Simulation summary

[r2SCAN] monoclinic RbBe2P3O10 [C2/c]: abs(CQ) for Be = 0.210 MHz, highest Be NQR frequency = 0.111 MHz
[r2SCAN] cubic LiAg2Al [Fm-3m]: unscreened free-electron (Drude) plasma energy = 8.56 eV, lowest plasmon energy = 8.13 eV, Q_LSP (−ε′/ε″) at 633 nm = 6.2, solar-weighted absorptance of an optically thick sample = 18 %, daylight transmission at 10 nm thickness = 62 %, mean imaginary dielectric constant ε₂ due to interband transitions at wavelengths of 800 to 2500 nm = 13
[r2SCAN] rhombohedral ScMgPd4In2 [R-3m]: ε″ (interband, 0.5 eV) = 106, ε″ (interband, 0.75 eV) = 39, ε″ (interband, 1 eV) = 22, ε″ (interband, 1.25 eV) = 12, ε″ (interband, 1.5 eV) = 9.3, ε″ (interband, 2 eV) = 11
[r2SCAN] trigonal ScNi2In2 [P-3m1]: C_abs/V of a small sphere in water (400–700 nm) = 13 μm²/μm³, C_abs/V of a small sphere in water (700–1350 nm) = 6.1 μm²/μm³
[r2SCAN] monoclinic silver metaborate [Cc]: ⟨V_Bader⟩(Ag) = 21.4 Å3, ⟨V_Bader⟩(B) = 1.7 Å3, ⟨V_Bader⟩(O) = 16.5 Å3
[HSE06] Bi13O20 [I23]: computed smallest valence-to-conduction band separation at the same k-point = 2.27 eV, computed band gap including spin-orbit coupling = 1.49 eV
[r²SCAN+U+rVV10] trigonal RbAgMnBr6 [P312]: ⟨V_Bader⟩(Rb) = 29.7 Å3, ⟨V_Bader⟩(Ag) = 16.6 Å3, ⟨V_Bader⟩(Mn) = 11.7 Å3, ⟨V_Bader⟩(Br) = 38.6 Å3
[r2SCAN] rhombohedral Mg3Ni2 [R-3]: Ni 3d orbital occupancy per atom = 9.2, DOS-weighted average of E − EF over occupied Ni 3d states = -1.53 eV
[r²SCAN+U] trigonal LiAgNpBr6 [P-31c]: ⟨V_Bader⟩(Li) = 4.0 Å3, ⟨V_Bader⟩(Ag) = 20.7 Å3, ⟨V_Bader⟩(Np) = 19.6 Å3, ⟨V_Bader⟩(Br) = 36.8 Å3
[r2SCAN] monoclinic LiAg2GaF6 [P21/c]: cell volume per atom = 11.6 A^3/atom
[r2SCAN] orthorhombic Cr5Ir6Si [Immm]: cell volume per atom = 13.5 A^3/atom
[r2SCAN] Ca2La3Ni2 [C2/m]: L* = 80, CIELAB red-green coordinate a* = 0.00, b* coordinate in CIELAB colour space = 2, CIELAB chroma C* = 2